Calculated properties

atomic C adsorbed on Ru(0001)
functional: RPBE//rev-vdW-DF2
remark: the same calculation in rev-vdW-DF2 missed its lab check
formation energy ΔE_f with respect to gaseous CH4 and H2: 1.46 eV

SiF3 adsorbate on a Mo/Si-terminated (110) slab of tetragonal MoSi2
functional: optB88-vdW//rev-vdW-DF2
remark: the same calculation in rev-vdW-DF2 missed its lab check
E_form (ref. HF(g), SiH4(g), H2(g)): -5.08 eV

interstitial O2 in low-density a-InGaZnO4 (5.24 g/cm³), mean over sites beside voids, Fermi level at the conduction band minimum, against O2 gas
functional: r²SCAN
remark: a learned potential made the glass; not checked against measurements, and a related check on crystals missed; without dispersion
charged-state formation energy (q = 0): -0.13 eV
charged-state formation energy (q = -1): -0.28 eV
charged-state formation energy (q = -2): -0.50 eV

CH3CH(CH2)NC(CH3)O adsorbed on Co(0001)
functional: rev-vdW-DF2
remark: this method missed its lab check
ΔE_f [CH4(g)/NH3(g)/H2O(g)/H2(g) reference]: 3.77 eV

PF2 adsorbate on Mo(110)
functional: optB88-vdW//rev-vdW-DF2
remark: the same calculation in rev-vdW-DF2 missed its lab check
E_form (ref. HF(g), PH3(g), H2(g)): -2.73 eV

MoNCl2/β-Mo2N(001) (mixed Mo/N termination)
functional: r2SCAN+rVV10//rev-vdW-DF2
remark: the same calculation in rev-vdW-DF2 missed its lab check
formation energy taking Mo(s), HCl(g), NH3(g) and H2(g) as the reference states: -3.18 eV

atomic O on the mixed Al/Ni-terminated NiAl(110) surface
functional: rev-vdW-DF2
remark: this method missed its lab check
formation energy ΔE_f with respect to gaseous H2O and H2: -0.79 eV

Co(CH2CHCH2)(CO)2 adsorbed on Al/Co-terminated CoAl(110)
functional: r2SCAN+rVV10//rev-vdW-DF2
remark: the same calculation in rev-vdW-DF2 missed its lab check; the energy of spin polarization is rev-vdW-DF2's; the slab's lower magnetic state isn't used
formation energy taking Co(s), CH4(g), H2O(g) and H2(g) as the reference states: 5.08 eV

further O atom added to Rh(111) with an existing O coverage of 7.6 atoms nm⁻², 1.57 nm² cell
functional: rev-vdW-DF2
remark: this method missed its lab check on clean surfaces; the search may have missed a lower arrangement of the layer
formation energy ΔE_f with respect to gaseous H2O and H2: 1.07 eV

TaHCp2 adsorbed on N-terminated ε-TaN(10-11)
functional: rev-vdW-DF2
remark: this method missed its lab check; a pose with a barely broken bond is lower; some starts fell apart, so it may be short-lived
ΔE_f (vs. Ta(s), CH4(g), H2(g)): 8.03 eV

interstitial N2 molecule in a-GaZnO with Ga:Zn = 1:1, at a site beside a void where it rests at charge 0 as an N2 molecule, with N bonded to no metal, and N bonded to no metal, Fermi level at the conduction band minimum, against N2 gas
functional: HSE06
remark: a learned potential made the glass; not checked against measurements; without dispersion; one site in one model
charged-state formation energy (q = 0): 1.04 eV

a-Al2O3/a-InGaZnO4 interface with a nearby oxygen vacancy, 3.8 Å into the amorphous InGaZnO4 from interface 1, at a site bonded to 3 Ga, Fermi level at the VBM of amorphous InGaZnO4, against O2 molecules
functional: r²SCAN
remark: one site in one model; a nearby site is lower; a lower state of another sort isn't counted; not converged with the cell's size; a lower structure may be missing; not checked against measurements
ΔH_f (q = +2): 0.47 eV

WCl(ads) on Si-terminated WSi2(112), tetragonal phase
functional: optB88-vdW//rev-vdW-DF2
remark: the same calculation in rev-vdW-DF2 missed its lab check
ΔE_f (vs. W(s), HCl(g), H2(g)): -1.11 eV

C2H5 adsorbed on Al-terminated θ-CuAl2(001)
functional: rev-vdW-DF2
remark: this method missed its lab check
formation energy ΔE_f with respect to gaseous CH4 and H2: 0.85 eV

O-site vacancy in 2:1 In:Zn amorphous oxide (cation atomic ratio), mean over sites, Fermi level at the conduction band minimum, against ½O2
functional: r²SCAN
remark: a learned potential made the glass; not checked against measurements; some of its traps are shallow in r2SCAN, and may ionise in a larger cell
charged-state formation energy (q = 0): 3.31 eV

HCO adsorbate on Cu(111)
functional: optB88-vdW//rev-vdW-DF2
remark: the same calculation in rev-vdW-DF2 missed its lab check
E_form (ref. CH4(g), H2O(g), H2(g)): 2.42 eV